Computed values

Q: What does DFT-r2SCAN give for hafnium-site silver (AgHf) in hafnium diboride (HfB₂) (space group P6/mmm)?
A: The Bader charge on Ag is 0.30 e, the μ(Ag) is 0 Bohr magnetons, the relaxation volume is 2.2 Å3, the nearest Ag–B separation is 2.53 Å and the nearest Ag–Hf separation is 3.10 Å.

Task: estimate the DFT-r2SCAN result for hafnium-site silver (AgHf) in hafnium carbide (HfC) (space group Fm3̄m).
Answer: Bader charge on Ag 0.51 e, μ(Ag) 0 Bohr magnetons, relaxation volume 0.5 Å3 and nearest Ag–C separation 2.39 Å

Task: estimate the DFT-r2SCAN result for silver diffusing interstitially in trimolybdenum silicide (Mo₃Si) (space group Pm3̄n).
Answer: net Bader charge of the Ag atom in the transition state -1.03 e, local magnetic moment on Ag in the transition state 0 Bohr magnetons, V_rel (saddle point) 26.2 Å3, minimum Ag-Si distance at the transition state 2.08 Å and minimum Ag-Mo distance at the transition state 2.48 Å